DFT results

[DFT (r2SCAN)] trigonal zirconium nickel silicide (Zr2Ni12Si7) (P-3, No. 147), copper atom occupying a silicon lattice site (Cu_{Si}) (6-fold site), 1 out of 14 (remark: doubtful: the average over energy may be far from the value at the Fermi level itself, and can even change the other way): mean density of states in a window of roughly ±0.4 eV centred on E_F = 0.526 states/eV per atom
[DFT (r2SCAN)] FeCo2Al8 (Immm), neutral Co vacancy, 33-atom cell (remark: not the ground state): mean density of states in a window of roughly ±0.4 eV centred on E_F = 0.276 states/eV per atom, spin polarization near E_F = 12.18 %, total magnetic moment per cell = 4.132 μ_B, maximum atom-resolved spin moment = 1.592 μ_B
[DFT-PBEsol] triclinic strontium platinum zinc antimonide (SrPt4ZnSb) (P-1, No. 2): mean density of states in a window of roughly ±0.4 eV centred on E_F = 0.321 states/eV per atom
[DFT-PBEsol] hexagonal Nb3CN2 (P-6m2, No. 187), fluorine atom occupying a nitrogen lattice site (F_{N}) (site 2 of 3), 1 out of 16: mean density of states in a window of roughly ±0.4 eV centred on E_F = 0.333 states/eV per atom
[r²SCAN+D3(BJ)-ATM] Mg5In (C2/m) (remark: doubtful): mean density of states in a window of roughly ±0.4 eV centred on E_F = 0.356 states/eV per atom
[DFT (r2SCAN)] tetragonal magnesium rhodium germanide (MgRh4Ge6) (I-42m, No. 121), neutral rhodium vacancy (V_{Rh}), supercell of 33 atoms: mean density of states in a window of roughly ±0.4 eV centred on E_F = 0.272 states/eV per atom
[r²SCAN+SOC] trigonal tantalum tungsten nitride (Ta2WN3) (P3, No. 143): mean density of states in a window of roughly ±0.4 eV centred on E_F = 0.355 states/eV per atom
[DFT (LDA)] monoclinic zirconium titanium tin telluride (Zr2TiSnTe8) (P2/m, No. 10): mean density of states in a window of roughly ±0.4 eV centred on E_F = 0.443 states/eV per atom
[DFT (r2SCAN)] triclinic Pt2Au13 intermetallic (P-1, No. 2), neutral gold vacancy (V_{Au}) (site 6 of 7), supercell of 30 atoms: mean density of states in a window of roughly ±0.4 eV centred on E_F = 0.305 states/eV per atom
[r²SCAN+SOC] SrPd3Si (C2/m): mean density of states in a window of roughly ±0.4 eV centred on E_F = 0.382 states/eV per atom
[DFT (r2SCAN)] hexagonal Mg5Zn3 intermetallic (P63/mcm, No. 193): mean density of states in a window of roughly ±0.4 eV centred on E_F = 0.327 states/eV per atom
[DFT-PBEsol] tetragonal Fe3Rh4Cu intermetallic (P4/mmm, No. 123), nickel atom occupying a copper lattice site (Ni_{Cu}), 1 out of 4: mean density of states in a window of roughly ±0.4 eV centred on E_F = 1.053 states/eV per atom, spin polarization near E_F = -1.86 %, maximum atom-resolved spin moment = 3.193 μ_B
[TASK] Nb4N5 (I4/m): mean density of states in a window of roughly ±0.4 eV centred on E_F = 0.205 states/eV per atom
[DFT (r2SCAN)] tetragonal magnesium indium nitride (Mg6In2N) (P4/mmm, No. 123): mean density of states in a window of roughly ±0.4 eV centred on E_F = 0.308 states/eV per atom
[r²SCAN+D3(BJ)-ATM+SOC] tetragonal strontium calcium rhodium germanide (SrCaRh2Ge2) (P4mm, No. 99), tantalum atom occupying a calcium lattice site (Ta_{Ca}), 1 out of 4: mean density of states in a window of roughly ±0.4 eV centred on E_F = 0.503 states/eV per atom
[DFT-PBEsol] orthorhombic Hf2TiRh2NiAl3 (Amm2, No. 38), germanium atom occupying an aluminum lattice site (Ge_{Al}) (10-fold site), 1 out of 9: mean density of states in a window of roughly ±0.4 eV centred on E_F = 0.492 states/eV per atom
[DFT (LDA)] Sc2AuAg3 (P4mm), In substituting for Au, 1 in 4: mean density of states in a window of roughly ±0.4 eV centred on E_F = 0.366 states/eV per atom
[r²SCAN+rVV10] cubic Ti6Rh7Al16 intermetallic (Fm-3m, No. 225): mean density of states in a window of roughly ±0.4 eV centred on E_F = 0.519 states/eV per atom
[DFT (r2SCAN)] triclinic SnGe5C2 (P1, No. 1), neutral tin vacancy (V_{Sn}), supercell of 32 atoms: mean density of states in a window of roughly ±0.4 eV centred on E_F = 0.167 states/eV per atom
[hybrid DFT (HSE06)] tetragonal PdNiZn5 intermetallic (P4/mmm, No. 123), aluminum atom occupying a zinc lattice site (Al_{Zn}) (14-fold site), 1 out of 20: mean density of states in a window of roughly ±0.4 eV centred on E_F = 0.300 states/eV per atom
[vdW-DF-cx] triclinic SrCaAg intermetallic (P-1, No. 2): mean density of states in a window of roughly ±0.4 eV centred on E_F = 0.748 states/eV per atom
[hybrid DFT (HSE06)] BaCaMn2O5 (P4/mmm), neutral Ca-on-Mn antisite, 36-atom cell (remark: not the ground state): mean density of states in a window of roughly ±0.4 eV centred on E_F = 0.090 states/eV per atom, spin polarization near E_F = 100 %, total magnetic moment per cell = 27 μ_B, maximum atom-resolved spin moment = 3.475 μ_B
[DFT (r2SCAN)] rhombohedral copper iron antimonide (CuFeSb) (R-3m, No. 166), palladium atom occupying a copper lattice site (Pd_{Cu}) (6-fold site), 1 out of 8: mean density of states in a window of roughly ±0.4 eV centred on E_F = 0.661 states/eV per atom, spin polarization near E_F = -39.69 %, total magnetic moment per cell = 18.27 μ_B, maximum atom-resolved spin moment = 2.466 μ_B
[DFT (LDA)] rhombohedral titanium telluride (TiTe2) (R-3m, No. 166), neutral tellurium vacancy (V_{Te}), supercell of 36 atoms: mean density of states in a window of roughly ±0.4 eV centred on E_F = 0.557 states/eV per atom